{"formula": "phosphorus-containing Σ = 7 (321)[-111] symmetrical tilt boundary in face-centred cubic Ir", "case": "substituting for Ir, 1.21 solute atoms per nm²", "xc": "PBEsol + SOC + Landauer transport", "remark": "the same calculation in r2SCAN missed its lab check on pure metals' clean boundaries; may not be converged", "specific resistance added to the clean boundary's [fΩ m²]": 0.019, "specific resistance [fΩ m²]": 0.762, "mean electron reflection probability [%]": 59.3, "Landauer conductance per area [×10¹⁵ S/m²]": 0.7784}
{"formula": "Cu solutes at the coherent Σ3 (112) twin, tilt axis [1-10], in bcc W", "case": "substituting for W, 8.13 solute atoms per nm²", "xc": "PBEsol + SOC + Landauer transport", "remark": "the same calculation in r2SCAN missed its lab check on pure metals' clean boundaries; the functionals differ widely on the added resistance; may not be converged", "specific resistance added to the clean boundary's [fΩ m²]": 0.15, "specific resistance [fΩ m²]": 1.34, "mean electron reflection probability [%]": 51.1, "Landauer conductance per area [×10¹⁵ S/m²]": 0.3824}
{"formula": "Cu-decorated Σ3(112)/[1-10] STGB in fcc-Rh", "case": "substituting for Rh, 2.83 solute atoms per nm²", "xc": "LAK + Landauer transport", "remark": "the same calculation in r2SCAN missed its lab check on pure metals' clean boundaries; may not be converged", "specific resistance added to the clean boundary's [fΩ m²]": 0.081, "specific resistance [fΩ m²]": 0.428, "mean electron reflection probability [%]": 49.9, "Landauer conductance per area [×10¹⁵ S/m²]": 1.166}
{"formula": "Sc impurity in a Σ5(001) twist boundary of FCC Cu", "case": "substituting for Cu, 1.56 solute atoms per nm²", "xc": "PBEsol + Landauer transport", "remark": "the same calculation in r2SCAN missed its lab check on pure metals' clean boundaries; may not be converged", "specific resistance added to the clean boundary's [fΩ m²]": 0.151, "specific resistance [fΩ m²]": 0.312, "mean electron reflection probability [%]": 25.7, "Landauer conductance per area [×10¹⁵ S/m²]": 0.8245}